Calculated properties

Crystal & Space group & Case & Functional & Remark & Result & measured \\
\hline
MnFe7B4 & Cmm2 & +2.4% biaxial strain in the (001) plane, other dimensions held & PBEsol & - & net spin moment 1.11 μB per atom & - \\
MgHgS2 & R3m & - & LDA & - & lowest ω_opt(Γ) (< 0 if imaginary) 41.72 cm-1 & - \\
Sc2In2AlN5 & C2/m & - & WC & - & calculated E_g^dir 1.591 eV & - \\
NiGe2 & Cmce & biaxial ε_∥ = +1%, (001) plane & r2SCAN & doubtful & E_strain 1.941 meV/atom & - \\
cubic SrHfO3 & Pm-3m & - & PBE & - & volume per atom 14.2 Å^3/atom & - \\
In & R-3m & - & PBEsol & - & density 7.438 g/cm3; average nearest-neighbor distance 3.302 Å; unit-cell parameter a 3.312 Å; unit-cell edge length c 24.28 Å; ⟨d_NN⟩ (In site, 12-fold coordination) 3.310 Å & In (I4/mmm): density 7.28 g/cm³ (298 K, from structural data) \\
FeTi2As2O10 & P21/c & - & r2SCAN & - & highest spin moment of any atom 3.680 Bohr magnetons & - \\
NbMoN2 & P-3m1 & - & PBEsol & - & electronic density of states near the Fermi level (within about 0.2 eV) 0.381 states/eV per atom; average Fermi velocity 6.215 10⁵ m/s & - \\
CoIrAl2 & Pmma & - & PBEsol & - & volume per atom 12.8 Å^3/atom & - \\
AgScSTe & P1 & - & PET-OMat-S (machine-learned potential) & - & lowest ω_opt(Γ) (< 0 if imaginary) 19.19 cm-1 & - \\
In2NAs & P-4m2 & - & PBEsol & - & elastic stiffness c13 69.68 GPa; elastic stiffness c33 104.5 GPa; elastic stiffness c44 33.88 GPa; Poisson's ratio (Hill) 0.357; H_V (empirical estimate) 3.947 GPa; longitudinal wave velocity of the polycrystalline aggregate 4.339 km s⁻¹ & - \\
β-TaNO & P21/c & - & PBE & - & electron band mass 0.84 m0 & - \\